First-principles data

bare cubic TaN(100), distorted, Cl atom (bonded to W) of intact adsorbed WCl5, coverage 0.65 per nm² by r²SCAN+rVV10 (remark: the thin slab distorts; the surface is metastable, as it has a lower form) => bond length Cl-W 2.40 Å, height above the adsorbate-free surface's top heavy atom 3.9 Å